Calculated properties

The (11-29) facet of rhombohedral S6 Sc2 Ta1 (R-3) was studied in r²SCAN+D4, where its work function φ equals 6.37 eV.